DFT results

- CuScGe (space group P6̄2m): LAK density of states within about 0.4 eV of the Fermi level 0.183 states/eV per atom
- Al₅Pt₁₁ (space group P2/m), neutral platinum-site vacancy (V_Pt) (site 1 of 7), 32-atom supercell: mBEEF density of states within about 0.4 eV of the Fermi level 0.349 states/eV per atom
- TaMoS4 (space group P-6m2), I substituting for S (next to 3 Mo), 1 in 16: DFT (LDA) density of states within about 0.4 eV of the Fermi level 0.374 states/eV per atom
- Cu₂PdSe₄ (space group Imma): DFT (LDA) density of states within about 0.4 eV of the Fermi level 0.644 states/eV per atom
- CoSc₂SiGe (space group C2/m): DFT (r2SCAN) density of states within about 0.4 eV of the Fermi level 0.598 states/eV per atom, shear modulus (Hill average) 81.52 GPa, Young's modulus (Hill average) 199.9 GPa, Poisson's ratio (Hill average) 0.226, longitudinal speed of sound in a polycrystal 6.739 km/s, transverse speed of sound in a polycrystal 4.008 km/s
- MoSi₃C₄ (space group Pmm2): hybrid DFT (HSE06) density of states within about 0.4 eV of the Fermi level 0.177 states/eV per atom
- Zn₂TiMg (space group P4/mmm): r2SCAN+rVV10 density of states within about 0.4 eV of the Fermi level 0.521 states/eV per atom
- Pd₃La₂MgAs₄ (space group C222): vdW-DF2 (remark: doubtful: it relaxed to a cell whose proportions differ from the given one's by over 8%) density of states within about 0.4 eV of the Fermi level 0.367 states/eV per atom
- NbMo2Si6 (space group C222), neutral Si vacancy (next to 4 Mo, 1 Nb and 5 Si), 36-atom cell: DFT-PBEsol density of states within about 0.4 eV of the Fermi level 0.376 states/eV per atom
- Ti₂SiN (space group P6₃/mmc), neutral titanium-site vacancy (V_Ti), 32-atom supercell: hybrid DFT (HSE06) density of states within about 0.4 eV of the Fermi level 0.329 states/eV per atom
- W2GeSi3 (space group P21/m), As substituting for Ge, 1 in 4: DFT (r2SCAN) density of states within about 0.4 eV of the Fermi level 0.168 states/eV per atom
- Ni₆TiGe (space group P4/mmm), neutral nickel-site vacancy (V_Ni) (next to 4 Ge and 8 Ni), 32-atom supercell: MS-B86bl density of states within about 0.4 eV of the Fermi level 0.582 states/eV per atom
- L12 CrPd3 (space group Pm-3m), neutral O interstitial, 32-atom cell: DFT (r2SCAN) density of states within about 0.4 eV of the Fermi level 1.065 states/eV per atom, net spin moment of the cell 0.002 μB, largest spin moment on one atom 3.519 μB
- Ti5Mo3 (space group Pmm2), neutral B interstitial, 32-atom cell: DFT-PBEsol density of states within about 0.4 eV of the Fermi level 1.299 states/eV per atom
- HgYb (space group Pm3̄m): DFT-PBEsol (remark: doubtful: the average over energy may be far from the value at the Fermi level itself, and can even change the other way) density of states within about 0.4 eV of the Fermi level 5.194 states/eV per atom
- Pd₂Ge (space group P31m): optB88-vdW density of states within about 0.4 eV of the Fermi level 0.251 states/eV per atom